* low-density a-InGaZnO<sub>4</sub> (ρ = 4.75 g/cm³), O atom (bonded to 1 In, 1 Ga and 1 Zn; 2.78 Å from the defect) at an O vacancy (charge +2; the missing O was bonded to 1 In, 1 Ga and 1 Zn; nearest metals Zn at 1.9 Å, In at 2.2 Å, Ga at 2.5 Å, Ga at 3.2 Å and Ga at 3.3 Å): LAK on r2SCAN geometries (remark: such values missed their lab check; a learned potential made the glass) ¹⁷O NMR quadrupolar coupling parameter C_Q 4.53 MHz